Computed values

compound & symmetry & system & functional & result \\
\hline
Ta-V-Cu compound TaV3Cu2 & Amm2 & - & PET-OMAD-S (machine-learned potential) & shear modulus (Hill average) 52.94 GPa; Young's modulus (Hill average) 143.9 GPa; highest zone-centre vibration of the computed cell 284.5 cm⁻¹; Poisson's ratio (Hill average) 0.359; longitudinal speed of sound in a polycrystal 4.995 km/s; transverse speed of sound in a polycrystal 2.342 km/s \\
Ti-Nb compound TiNb7 & I4/mmm & (100) face, t_film = 4.6 Å & PET-OMAD-S (machine-learned potential) & surface energy 2.09 J/m² \\